TiPdAuIn [F-43m, No. 216] was studied in DFT (r2SCAN), where its lightness (L*) equals 73, its a* value equals -7, its colour coordinate b* equals -1 and its metric chroma C*_ab equals 7.

Within hybrid DFT (HSE06), Ca₁₀(PO₄)₆Se [P-3, No. 147] is found to have a theoretical E_g of 4.97 eV.

Ca₅P₉ [Fdd2, No. 43] was studied in DFT (r2SCAN), where its average Ca Bader charge equals 1.45 e and its average P Bader charge equals -0.80 e.

Within r2SCAN+rVV10, La₄Bi₂AsN₂ [C2/m, No. 12] is found to have an average La Bader charge of 1.70 e, an average Bi Bader charge of -0.91 e, an average As Bader charge of -1.66 e and an average N Bader charge of -1.66 e.

Within r2SCAN+rVV10, C₁₈H₁₄Br₄N₂O₆ [P-1, No. 2] is found to have an electron band mass of 47.00 m_0.

Within r2SCAN+rVV10, Y₄SnTe₂Se [P2/m, No. 10] (remark: metallic, and in good metals electrons carry most of the heat) is found to have a ratio of bulk to shear moduli (K/G) of 1.69, a longitudinal sound velocity v_L of 4.47 km s⁻¹, a shear sound velocity of 2.57 km s⁻¹, a Debye sound velocity v_D of 2.86 km s⁻¹, a Debye temperature T_D of 280 K and a κ_min of 0.58 W/(m·K).

Within DFT (r2SCAN), TiCoNiSn [F-43m, No. 216] is found to have a density of states at the Fermi energy including spin-orbit interaction of 0.50 per eV per atom.

Within r2SCAN + SOC, CaPa₂S₆ [P-31m, No. 162] is found to have a valence-band spin splitting of 0.00 meV, a valence-band spin-splitting constant of 0.00 eV Å, a spin splitting Δ_CB of 0.00 meV and a conduction band spin splitting parameter α_c of 0.00 eV Å.

Within DFT (r2SCAN), Ag4ZnIn7 [P-3m1] is found to have a ħω_p of 7.21 eV, a v_F,rms of 11.4 ×10⁵ m/s, an electrical resistivity times electron MFP of 11.3 ×10⁻¹⁶ Ω m², a lowest plasma frequency ω_p of 5.79 eV, an ω_p,max of 7.83 eV and a resistivity–mean free path product along the best axis of 9.76 ×10⁻¹⁶ Ω m².

Hf₂Ta₂AlC₃ [P6₃/mmc, No. 194] was studied in DFT (r2SCAN), where its mean ε2 over 800–2500 nm (interband only, no Drude term) equals 18.

La₆Ag₅Sn [Immm, No. 71] was studied in DFT (r2SCAN), where its volume-normalized absorption cross section of a small nanosphere in water (400–700 nm) equals 23 μm²/μm³ and its volume-normalized absorption cross section of a small nanosphere in water (700–1350 nm) equals 6.4 μm²/μm³.

Within r2SCAN+U, Sr₂Pb₂GdCu₃O₈ [P4/mmm, No. 123] is found to have a max. atomic-sphere spin moment m_s of 6.89 Bohr magnetons.

Within DFT (r2SCAN), ordered YCuGe₀.₅Si₀.₅ [P-6m2, No. 187] is found to have a hyperbolic bandwidth of 0.18 eV and a mean ε2 over 800–2500 nm (interband only, no Drude term) of 29.

PbLaCoSbO₆ [Pc, No. 7] was studied in r2SCAN+U, where its V_zz(Co) equals 9.21 ×10²¹ V/m², its quadrupole asymmetry parameter for cobalt equals 0.13, its Co quadrupolar coupling constant C_Q (absolute value) equals 93.5 MHz, its highest zero-field quadrupole resonance frequency of the Co nuclei equals 20.0 MHz, its V_zz(Sb) equals -0.73 ×10²¹ V/m² and its quadrupole asymmetry parameter for antimony equals 0.69.

Within DFT (r2SCAN), Ta2NbIr [Fm-3m] is found to have a shear modulus of 115 GPa, an E of 299 GPa, a Poisson's ratio ν of 0.30, a mass density of 16.1 g/cm³, a bulk modulus −V(∂P/∂V) of 249 GPa and a universal anisotropy of 0.27.

Within DFT (r2SCAN), LaMgON [Pmc21] is found to have an energy spacing of the two uppermost valence bands of 0.01 eV.

PdAg2Au [F-43m] was studied in DFT (r2SCAN), where its ε″ (interband, 0.5 eV) equals 82, its ε″ (interband, 0.75 eV) equals 16, its ε″ (interband, 1 eV) equals 7.5, its ε″ (interband, 1.25 eV) equals 8.0, its ε″ (interband, 1.5 eV) equals 11 and its ε″ (interband, 2 eV) equals 9.9.

Within r2SCAN+rVV10, ordered SnTe₀.₅S₁.₅ [C2/m, No. 12] is found to have an electron band mass of 0.47 m_0.

Within DFT (r2SCAN), Sr5Ag2O8 [I4/mmm] is found to have a V_zz(Ag) of 3.23 ×10²¹ V/m², a quadrupole asymmetry parameter for silver of 0.00, a V_zz(O) of 13.5 ×10²¹ V/m², a quadrupole asymmetry parameter for oxygen of 0.12, an O quadrupolar coupling constant C_Q (absolute value) of 8.36 MHz and a highest zero-field quadrupole resonance frequency of the O nuclei of 2.50 MHz.

Y6Sb2TeSe3 [C2/m] was studied in r2SCAN+rVV10, where its yttrium 4d density of states at the Fermi energy per eV per yttrium atom equals 0.58, its antimony 5s density of states at the Fermi energy per eV per antimony atom equals 0.003, its antimony 5p density of states at the Fermi energy per eV per antimony atom equals 0.10, its tellurium 5s density of states at the Fermi energy per eV per tellurium atom equals 0.005, its tellurium 5p density of states at the Fermi energy per eV per tellurium atom equals 0.067 and its selenium 4p density of states at the Fermi energy per eV per selenium atom equals 0.046.

Within r2SCAN+rVV10, C₁₅H₁₇NO₂ [P-1, No. 2] is found to have a hole effective mass at 4° from [110] of 3.8 m_0 and a hole effective mass at 4° from [1−10] of 48 m_0.

(N₂H₅)₂(C₆O₄Cl₂) [P2₁/c, No. 14] was studied in r2SCAN+rVV10, where its average C Bader charge equals 0.62 e, its average H Bader charge equals 0.49 e, its average O Bader charge equals -1.22 e, its average N Bader charge equals -0.80 e and its average Cl Bader charge equals -0.27 e.

Li2Al2Te3Se [C2] was studied in hybrid DFT (HSE06), where its theoretical direct band gap equals 3.13 eV, its theoretical band gap with SOC equals 2.93 eV and its theoretical smallest same-k valence-to-conduction gap with SOC equals 2.93 eV.

Within DFT (r2SCAN), Cu₂TiTe₃ [C2/m, No. 12] is found to have a shear modulus of 27.5 GPa, an E of 68.7 GPa, a Poisson's ratio ν of 0.25, a mass density of 6.51 g/cm³, a bulk modulus −V(∂P/∂V) of 43.7 GPa and a universal anisotropy of 0.36.